Computed values

Formula & Space group & Case & Method & Calculated electronic band gap [eV] \\
\hline
monoclinic La₂CuScO₆ & P2₁/c, #14 & - & HSE06 hybrid DFT & 2.71 \\
cubic LiZr₂Zn₃ & P4₃32, #212 & - & r2SCAN meta-GGA & 0.00 \\
triclinic Cu₂W₂O₇ & P1̄, #2 & - & HSE06 hybrid DFT & 2.36 \\
tetragonal ordered CdGe₀.₅Si₀.₅As₂ & I4̄2m, #121 & - & r2SCAN meta-GGA & 0.00 \\
CaMgTe2 & P-3m1 & - & HSE06 hybrid DFT & 2.25 \\
monoclinic ZrTi₂N₃ & C2/m, #12 & - & r2SCAN meta-GGA & 0.00 \\
Y3Pt4 & R-3 & - & MS2 & 0.00 \\
Sr3Pt2 & R-3 & - & r2SCAN meta-GGA & 0.00 \\
monoclinic Li₃YI₆ & C2, #5 & - & HSE06 hybrid DFT & 4.03 \\
triclinic Sr₁₃YCu₂₇PdO₂₈ & P1, #1 & - & B3LYP & 2.70 \\
triclinic La₂₄V₇O₄₅(BO₃) & P1, #1 & - & HSE06 hybrid DFT & 2.65 \\
HfZr2Se6 & P-3m1 & - & HSE06 hybrid DFT & 1.05 \\
Pb16HgZr15O48 & R3 & - & HSE06 hybrid DFT & 3.09 \\
Cs2ZnZrSe4 & Fddd & - & r2SCAN meta-GGA & 2.91 \\
rhombohedral Ge₉Se₆S₂ & R3̄m, #166 & no spin & r2SCAN+rVV10 & 0.00 \\
monoclinic MgCd₂O₃ & C2/m, #12 & - & HSE06 hybrid DFT & 1.85 \\
InAlCl4 & P21/c & - & HSE06 hybrid DFT & 4.97 \\
tetragonal ordered CdSe₀.₅S₀.₅ & I4₁/amd, #141 & - & HSE06 hybrid DFT & 0.65 \\
LiTlO2 & I41/amd & - & HSE06 hybrid DFT & 1.26 \\
monoclinic BiCuF₈ & P2₁/c, #14 & - & HSE06+D3 & 3.54 \\
LiCuO2 & C2/c & - & r2SCAN+U & 0.91 \\
monoclinic TlAgMg₂₃Cd₇O₃₂ & Cm, #8 & - & r2SCANh & 2.07 \\
rhombohedral AlRhO₃ & R3c, #161 & - & HSE06 hybrid DFT & 3.65 \\
monoclinic LuScAl₂O₆ & P2₁/m, #11 & - & HSE06 hybrid DFT & 6.80 \\